DFT results

hybrid DFT (HSE06) predicts that Bi on Ga's site in zinc-blende GaAs in F-43m (in its lowest form at each charge) has a triply degenerate eigenvalue of the elastic dipole tensor (q = +2, EF = Ev, > 0 for dilatation of the crystal) of 9.4 eV.